Simulation summary

When InNa3 (Fm-3m, No. 225) is calculated with WC, the atomic volume is 29 Å^3/atom.
When GeLi8O6 (R-3, No. 148) (+0.8% isotropic strain within the (0001) plane) is calculated with PBEsol, the lattice parameter a is 5.374 Å, the lattice parameter c is 14.62 Å, the mass density is 3.055 g cm⁻³, the ⟨dNN⟩ is 1.926 Å, the minimum distance from Ge to its nearest neighbors is 1.961 Å and the largest Ge–ligand distance in the first coordination shell is 1.961 Å.
When C3Mo3NbSi (Immm, No. 71) is calculated with PBE, the heat of formation is 0.3 eV atom⁻¹.
We ran PET-OMat-S (machine-learned potential) on Ag3Cd2Zr3 (Pmm2, No. 25) (remark: without LO-TO splitting) and found that its highest Γ-point phonon frequency is 178 cm-1.
When HfMoN2 (P4/mmm, No. 123) is calculated with RPBE, the average DOS within approximately ±0.2 eV of the Fermi level is 0.653 states/eV per atom and the average Fermi velocity is 4.825 10⁵ m/s.
We ran PBEsol on BaHg2Se7Si2 (Pc, No. 7) (+1% isotropic strain within the (001) plane) and found that its lattice parameter a is 7.177 Å, its cell length b is 7.639 Å, its lattice parameter c is 14.37 Å, its mass density is 5.457 g cm⁻³, its ⟨dNN⟩ is 2.423 Å and its minimum distance from Hg to its nearest neighbors is 2.509 Å.
When HfMgS3 (P4mm, No. 99) is calculated with PET-OMAD-S+D3(BJ) (machine-learned potential) (remark: without LO-TO splitting), the highest Γ-point phonon frequency is 414 cm-1.
When HfMg2Si2Zr (P-3m1, No. 164) is calculated with PBE, the calculated bandgap energy is 0.0 eV.
We ran r2SCAN on NaZn2 (P6/mmm) (at 16 GPa) (remark: doubtful) and found that its average Fermi velocity is 10.30 10⁵ m/s.
When N5Ti3Zr2 (I4/mmm, No. 139) (+1.5% isotropic strain within the (001) plane) is calculated with PBEsol, the lattice parameter a is 3.138 Å, the lattice parameter c is 21.68 Å, the mass density is 6.162 g cm⁻³, the ⟨dNN⟩ is 2.127 Å, the minimum distance from Zr to its nearest neighbors is 2.196 Å and the largest Zr–ligand distance in the first coordination shell is 2.219 Å.
When Cu2Sc (P6/mmm, No. 191) (P = 3 GPa) is calculated with r2SCAN, the lattice parameter a is 4.160 Å, the lattice parameter c is 2.989 Å, the mass density is 6.380 g cm⁻³, the ⟨dNN⟩ is 2.544 Å and the mean bond length between the Cu site and its 11 nearest neighbours is 2.741 Å.
We ran r2SCAN on Ga2Sr (P6/mmm, No. 191) (uniaxial strain ∥ [1-100]: -4.5%) and found that its lattice parameter a is 4.175 Å, its lattice parameter c is 4.813 Å, its mass density is 5.052 g cm⁻³, its ⟨dNN⟩ is 2.731 Å, its minimum distance from Ga to its nearest neighbors is 2.412 Å and its largest Ga–ligand distance in the first coordination shell is 2.462 Å. When unstrained Ga2Sr (AlB2 type, P6/mmm) is measured, a = 4.344, c = 4.732 Å.
When IMnSbSe2 (C2/m, No. 12) (non-spin-polarized) is calculated with LDA, the energy difference ΔE with respect to the ferromagnetically initialised state is 822.9 meV per Mn atom.
We ran r2SCAN on GePb (P6_3mc, No. 186) and found that its average DOS within approximately ±0.2 eV of the Fermi level is 0.098 states/eV per atom.
We ran PET-OMat-S+D3(BJ) (machine-learned potential) on CdO2Sn (P4/nmm, No. 129) and found that its atomic volume is 16 Å^3/atom.
When MoN2Ti (P-3m1, No. 164) is calculated with LDA, the average Fermi velocity is 3.545 10⁵ m/s.